According to rigid-ion Morse (force field), Ba2 O6 Ti1 Zr1 (Fm-3m) has a volume of 13.7 Å³ per atom.

At the vdW-DF-cx level, an ultrathin sheet of 1T-HfS2 (thickness 1 layer) shows an ionization potential of 6.40 eV.

At the PBEsol level, Cu1 La1 O1 Te1 (P4/nmm) shows an energy of formation of -1.94 eV per atom.

According to PBE, Si4 Ti1 V1 (C2/m) has a density of states within about 0.4 eV of the Fermi level of 0.445 states/eV per atom.